Simulation summary

* Ba3(BO3)As (space group P63/mmc), (10-12) surface: r²SCAN ionization potential 1.93 eV